First-principles data

| compound | space group | case | functional | remark | specific surface energy [J/m²] | observed |
|---|---|---|---|---|---|---|
| chalcopyrite CuBS2(110) slab | - | 7.1 Å film | PET-OMAD-S (machine-learned potential) | - | 0.42 | - |
| HfZr | P-6m2 | (11-20) surface, 7.9 Å film | DFT (r2SCAN) | - | 1.87 | - |
| RbCuTe(100) slab | P4/nmm | 7.1 Å film | MACE-MPA-0+D3(BJ) (machine-learned potential) | - | 0.36 | - |
| CsCl-type LiAg | Pm-3m | (110) surface, 6.7 Å film | revPBE | - | 0.64 | - |
| SrMg2N2(11-20) slab | P-3m1 | 5.5 Å film | DFT-LDA | doubtful: it includes the strain energy of another functional's geometry | 1.62 | - |
| yttrium hexaboride(111) slab | Pm-3m | 4.7 Å film | DFT-LDA | - | 1.87 | - |
| W2Mo3 | C2/m | (100) surface, 12.8 Å film | EAM (force field) | - | 2.54 | - |
| Ta2AsP | P-6m2 | (11-20) surface, 8.3 Å film | r2SCAN+SOC | doubtful: it includes the strain energy of another functional's geometry | 2.39 | - |
| Mg3Au(0001) slab | P-3c1 | 12.9 Å film | PET-OMat-S (machine-learned potential) | - | 0.78 | - |
| columbite titanium(IV) oxide(001) slab | - | 7.4 Å film | Buckingham (force field) | - | 1.89 | TiO2 (rutile, P42/mnm): mean surface energy 2.2 J/m² (anhydrous surface) |
| full-Heusler Co2ZrGa(110) slab | - | 8.5 Å film | CHGNet 0.3.0 (machine-learned potential) | - | 1.06 | - |
| Ga3AsSb2(110) slab | Cmc21 | 4.1 Å film | MACE-MPA-0 (machine-learned potential) | - | 0.38 | - |